Formula & System & Method & Remark & Result \\
\hline
amorphous Ga2O3 & Ga atom (bonded to 4 O; 3.53 Å from the defect) (the lower in coupling of 2 such) at an O vacancy (charge +2; the missing O was bonded to 4 Ga; nearest metals Ga at 2.1 Å, Ga at 2.1 Å, Ga at 2.3 Å, Ga at 2.4 Å and Ga at 3.1 Å) & r²SCAN & such values missed their lab check; a learned potential made the glass & quadrupole coupling C_Q of ⁷¹Ga -16.4 MHz; field-gradient asymmetry η 0.42 \\
amorphous oxide with a metal composition of In:Ga:Zn = 1:4:1 & Ga atom (bonded to 6 O; 3.73 Å from the defect) at an O vacancy (charge 0; the missing O was bonded to 1 In, 2 Ga and 1 Zn; nearest metals Ga at 1.5 Å, Zn at 1.8 Å, In at 2.3 Å, Ga at 2.8 Å and Zn at 3.1 Å) & r²SCAN & such values missed their lab check; a learned potential made the glass & quadrupole coupling C_Q of ⁷¹Ga 22.9 MHz; field-gradient asymmetry η 0.32 \\
amorphous Ga-Zn oxide (Ga:Zn = 2:1) & Ga atom (bonded to 5 O; 2.44 Å from the defect) at interstitial H (charge +1; as a hydroxyl; nearest metals Zn at 2.3 Å, Ga at 2.4 Å, Zn at 2.8 Å, Ga at 3.0 Å and Ga at 3.1 Å) & LAK on r2SCAN geometries & such values missed their lab check; a learned potential made the glass & quadrupole coupling C_Q of ⁷¹Ga -11.2 MHz \\
gallium zinc oxide (amorphous, 5 Ga per 1 Zn) & Ga atom (bonded to 4 O at 1.82 to 1.91 Å), quenched, defect-free, sample ID 8 & r²SCAN & such values missed their lab check; a learned potential made the glass & quadrupole coupling C_Q of ⁷¹Ga 20.9 MHz; field-gradient asymmetry η 0.25 \\
indium gallium oxide (amorphous, 1 In per 5 Ga) & Ga atom (bonded to 6 O; 3.92 Å from the defect) at an O vacancy (charge 0; the missing O was bonded to 3 Ga; nearest metals Ga at 1.4 Å, Ga at 1.8 Å, Ga at 2.2 Å, Ga at 3.4 Å and Ga at 3.4 Å) & LAK on r2SCAN geometries & such values missed their lab check; a learned potential made the glass & quadrupole coupling C_Q of ⁷¹Ga 19.4 MHz \\
indium gallium oxide (amorphous, 1 In per 2 Ga) & Ga atom (bonded to 5 O; 3.83 Å from the defect) at an O vacancy with one H 2.3 Å away (charge -1; as H on metal; the missing O was bonded to 1 In and 3 Ga; the metals nearest to the vacant site are Ga at 1.6 Å, Ga at 1.7 Å, Ga at 2.3 Å, In at 2.7 Å and Ga at 3.3 Å) & HSE06 on r2SCAN geometries & such values missed their lab check; a learned potential made the glass; metals trap two of the electrons, and in HSE06 such forms are almost never as stable as charge +1; the sign means little, as η is near 1 & quadrupole coupling C_Q of ⁷¹Ga -17.0 MHz \\
amorphous oxide with a metal composition of In:Ga:Zn = 2:3:1 & Ga atom (bonded to 4 O; 2.51 Å from the defect) at interstitial H (charge +1; as a hydroxyl; nearest metals Ga at 2.5 Å, In at 2.6 Å, Zn at 2.7 Å, In at 2.8 Å and Ga at 2.8 Å) & r²SCAN & such values missed their lab check; a learned potential made the glass & quadrupole coupling C_Q of ⁷¹Ga 24.3 MHz; field-gradient asymmetry η 0.57 \\